Simulation summary

According to r²SCAN, Rb2ZnSn (Cmcm) has a hole mass (along a) of 0.88 m_e, a hole mass (along c) of 1.0 m_e and a hole mass (along b) of 3.3 m_e.

According to r²SCAN, Pd2SrZn2 (I4/mmm) has a mean Bader basin volume (Sr) of 18.7 Å³, a mean Bader basin volume (Pd) of 23.1 Å³ and a mean Bader basin volume (Zn) of 16.8 Å³.